Calculated properties

[DFT-r2SCAN] Sc3Cu4 in I4/mmm, no. 139: E_form = -0.2 eV per atom
[DFT-r2SCAN] Ti2Ta in P6/mmm, no. 191: E_form = 0.0 eV per atom
[DFT-r2SCAN] Pb2NdAl3O8 in Pn-3m, no. 224: E_form = -2.8 eV per atom
[r2SCAN+rVV10] Re2O5(SO4)2 in Pba2: E_form = -1.5 eV per atom